According to DFT-r2SCAN, the I1 stacking fault on (0001) in Ru (space group P63/mmc) (under 2% compressive biaxial strain in the plane) (remark: rough) has an expansion normal to the fault plane of 0.03 Å.

At the DFT-r2SCAN level, the intrinsic-type stacking fault on the (111) plane of BN (space group #216) (with 10×10²⁰ free holes per cm³) shows an expansion normal to the fault plane of 0.038 Å.

At the DFT-r2SCAN level, the (0001) I2 intrinsic stacking fault in GaN (space group #186) (under 3% tensile strain along the plane's normal, counting the work against that constant stress) shows an expansion normal to the fault plane of 0.008 Å and an electron potential energy discontinuity at the fault, positive if higher on the cation-face side of -0.132 eV.

At the DFT-r2SCAN level, the coherent twin boundary on (111) in Ni3Ga (space group Pm-3m) (remark: rough) shows an expansion normal to the fault plane of -0.02 Å.

According to DFT-r2SCAN, the coherent twin boundary through the anions on (111) in ZrC (space group Fm-3m) (remark: rough) has an expansion normal to the fault plane of 0.22 Å.

At the DFT-r2SCAN level, the (111) extrinsic stacking fault in Ge (space group #227) shows an expansion normal to the fault plane of 0.024 Å.

According to DFT-r2SCAN, the intrinsic-type stacking fault on the (111) plane of CdS (space group #216) has an expansion normal to the fault plane of -0.008 Å and an electron potential energy discontinuity at the fault, positive if higher on the cation-face side of 0.076 eV.

At the DFT-r2SCAN level, the coherent (111) twin boundary in C (space group #227) shows an expansion normal to the fault plane of 0.028 Å.

According to DFT-r2SCAN, the coherent (111) twin boundary in BAs (space group #216) (a rotation twin, under 2% tensile biaxial strain in the plane) has an expansion normal to the fault plane of 0.027 Å and an electron potential energy discontinuity at the fault, positive if higher on the cation-face side of -0.034 eV.

At the DFT-r2SCAN level, the single Shockley stacking fault (4,2) on (0001) in SiC (space group P63mc) (6H polytype, Zhdanov numbers counted towards the Si face, under 2% tensile biaxial strain in the plane) shows an expansion normal to the fault plane of 0.00 Å and an electron potential energy discontinuity at the fault, positive if higher on the cation-face side of -0.002 eV.

At the DFT-r2SCAN level, the four-layer cubic inclusion on (0001) in Zr (space group #194) (both faces together) (remark: rough) shows an expansion normal to the fault plane of 0.09 Å.

At the DFT-r2SCAN level, the I2 stacking fault on (0001) in a random wurtzite Ga0.75Al0.25N alloy (without segregation) shows an expansion normal to the fault plane of 0.017 Å.